Formula	Symmetry	Case	Method	Remark	Result
Hf3Zr2S2Se8	Cm	-	r²SCAN+rVV10	-	hole effective mass (harmonic mean over directions) 0.285 mₑ
TaRu2RhAl2	P4mm	neutral tantalum monovacancy (V_Ta) (8-fold site), 48-atom cell, from the pure elements	r²SCAN+SOC	doubtful: it includes the strain energy of another functional's geometry	formation energy 4.05 eV
potassium ferrite	I-42d	cobalt-for-iron substitution (Co_Fe), 1 in 8	PBEsol	-	ΔE_sub 1.25 eV
Ti3In	Pm-3m	(111) surface, 7.1 Å film	HSE03	-	density of electronic states g(E) within roughly 0.2 eV on either side of the Fermi level 1.410 states/eV per atom
Pb2SeTe	Pmmn	(100) face, 8.8 Å film	r2SCAN	-	ionisation energy 4.77 eV
FeIrB	Fdd2	-	HISS	-	density of electronic states g(E) within roughly 0.4 eV on either side of the Fermi level 0.205 states/eV per atom; spin polarisation near the Fermi level -40.77 %; maximum atom-resolved spin moment 3.203 Bohr magnetons
Pd2Au2Ag3	C2/m	-	EAM (force field)	-	bulk elastic modulus 148 GPa
Rh8Pd	I4/mmm	-	PBEsol	-	C33 441.1 GPa; C44 189.1 GPa; ν_VRH 0.268; longitudinal sound speed in the polycrystalline material 6.248 km/s; polycrystalline transverse sound velocity 3.518 km/s; Debye characteristic temperature from elastic data 487.9 K
Ba4BiTeO	P21/m	neutral Bi vacancy, 28-atom cell	GAM	-	density of electronic states g(E) within roughly 0.4 eV on either side of the Fermi level 0.753 states/eV per atom
HfMoSi	P-62m	(10-10) face, 18.2 Å film	r²SCAN+SOC	-	density of electronic states g(E) within roughly 0.2 eV on either side of the Fermi level 0.806 states/eV per atom
Mg3Ge2	P4_32_12	(100) face, 10.6 Å film	TM	-	E_vac − EF 3.80 eV
MnSnSe4	P2/m	nanosheet, 2 layers	r²SCAN+rVV10	-	cleaving energy 0.31 J/m2